When La$_3$InGe (space group No. 69) is calculated with MACE-MPA-0 (machine-learned potential), the heat of formation is -0.60 eV per atom.